Calculated properties

a Si dangling bond (backed by two C and one O) near the interface of SiO2 on 3C-SiC(001), 0.8 Å into the 3C-SiC from interface 1, total charge 0, reaction: Si• + H2 → Si-H + H by r2SCAN + transition-state theory with a kT/h prefactor (remark: one path at one site in one model; the reactants have a lower arrangement; the same calculation in HSE06 missed its lab check) → base-10 logarithm of the zero-point-corrected forward rate in s⁻¹ at 125 °C 5.8, base-10 logarithm of the zero-point-corrected forward rate in s⁻¹ at 400 °C 8.9